{"formula": "amorphous InGaZnO4 of low density (5.24 g/cm³)", "case": "Ga atom (bonded to 4 O; 3.33 Å from the defect) at interstitial H (charge -1; as a hydroxyl; nearest metals Zn at 2.4 Å, Zn at 2.5 Å, Zn at 2.6 Å, In at 3.1 Å and Ga at 3.3 Å)", "xc": "LAK on r2SCAN geometries", "remark": "such values missed their lab check; a learned potential made the glass; metals trap two of the electrons, and in HSE06 such forms are almost never as stable as charge +1; includes a lasting rearrangement of the glass; the sign means little, as η is near 1", "⁷¹Ga quadrupole coupling constant (C_Q) [MHz]": -14.1}